Calculated properties

According to DFT-r2SCAN, Li2BeCl4 [I-42m] has a volume per atom of 22 Å³ per atom.

According to r2SCAN+U, ramsdellite manganese dioxide has a rigidity modulus of 83.5 GPa, a Young's modulus E of 211 GPa, a Poisson ratio (ν) of 0.26, a density of 4.83 g/cm3, a bulk modulus (K) of 127 GPa and a universal elastic anisotropy index of 2.5. In experiments on it, the density is 4.83 g/cm³ (ramsdellite, measured specific gravity). In experiments on MnO2 (phase not stated), the bulk modulus is 340 GPa (polycrystal, adiabatic, Birch-Murnaghan fit, initial density 4.31 g/cm3, shock-wave Hugoniot).

At the DFT-HSE06 level, Zn2IrBr8 [C2/m] shows a size of the largest magnetic moment inside any iridium atomic sphere of 0.55 μ_B.

According to DFT-HSE06, RbNaAsH [P3m1, #156] has a calculated E_g of 1.5 eV.